Computed values

Mn2Fe4Al3Sn3 (space group Imm2) was studied in hybrid DFT (HSE06), where its net magnetic moment equals 1.38 μB/atom.